1. NiP₂Si [P4̄m2]: LDA formation energy -0.32 eV per atom
2. BiK₂S₃SeY [Pm]: PBEsol formation energy -1.36 eV per atom
3. AuInSn2 [P4mm]: MACE-MPA-0 (machine-learned potential) formation energy -0.05 eV per atom
4. CuNiZr₄ [Cmmm]: r²SCAN+rVV10 formation energy -0.18 eV per atom
5. Bi₂O₂S₃Sr₂ [C2/m]: MACE-MPA-0+D3(BJ) (machine-learned potential) formation energy -1.73 eV per atom
6. Mg2CdZnS4 [I-42m]: r2SCAN formation energy -1.28 eV per atom
7. Au₈HfW [Cmmm]: PET-MAD-S 1.6 (machine-learned potential) formation energy -0.03 eV per atom
8. In4SSe [C2/m]: r²SCAN+rVV10 formation energy -0.40 eV per atom
9. GeLi₂S₄Zn [I4̄2m]: rev-vdW-DF2 formation energy -0.98 eV per atom
10. C₂GePb₂Sn [P3m1]: PET-OMat-S (machine-learned potential) formation energy 0.95 eV per atom
11. Au₉Nb₂V [P3̄m1]: PBEsol formation energy 0.16 eV per atom
12. H₄LiNa₃S₄ [P1]: r2SCAN formation energy -0.83 eV per atom
13. As₄B₃Ga₃Sb₂ [P3m1]: PBEsol formation energy 0.16 eV per atom
14. ZrAu6Al [P4/mmm]: rSCAN (remark: doubtful: it includes the strain energy of another functional's geometry) formation energy -0.23 eV per atom
15. Cd₂S₃Te₂Zn₃ [Cm]: r2SCAN formation energy -0.73 eV per atom
16. Al₃La₂Zn [R3̄m]: PBEsol formation energy -0.47 eV per atom
17. AlIn₂N₄Sc [Cmmm]: PBEsol formation energy -0.62 eV per atom
18. AgLi₃Te [P6₃/m]: rev-vdW-DF2 (remark: doubtful: it includes the strain energy of another functional's geometry) formation energy -0.49 eV per atom
19. Cd₂Pb₄S₃Se₃ [C2/m]: r2SCAN formation energy -0.66 eV per atom
20. GaInZn₂ [P4/mmm]: SG4 formation energy 0.09 eV per atom
21. PdRhY₂ [P4/mmm]: LDA formation energy -0.87 eV per atom
22. Ga₃Mo [Pm3̄m]: PET-OMat-S (machine-learned potential) formation energy 0.14 eV per atom
23. half-Heusler LuPtBi [F-43m]: LDA formation energy -1.01 eV per atom
24. CdMgO₆Zn₄ [P3m1]: WC (remark: doubtful: it includes the strain energy of another functional's geometry) formation energy -1.56 eV per atom
25. Mg2Sc2Au4B [I4/mmm]: LDA (remark: doubtful: it includes the strain energy of another functional's geometry) formation energy -0.38 eV per atom
26. Sr₂Zn [I4/mcm]: PET-MAD-S 1.6 (machine-learned potential) formation energy -0.09 eV per atom
27. AgCdCuSSnTe₃ [P1]: PBEsol formation energy -0.21 eV per atom
28. Sc3PdN [I4/mcm]: r²SCAN+rVV10 (remark: doubtful: it includes the strain energy of another functional's geometry) formation energy -1.29 eV per atom
29. Hf₂N₂S [Immm]: PET-MAD-S 1.6 (machine-learned potential) formation energy -1.98 eV per atom
30. Al₃GaMg₂O₈ [Cm]: r2SCAN formation energy -2.93 eV per atom
31. CoGaPdSc [F4̄3m]: r2SCAN (remark: not the ground state) formation energy -0.64 eV per atom
32. InLi₅O₄ [P2/m]: r²SCAN+rVV10 formation energy -2.00 eV per atom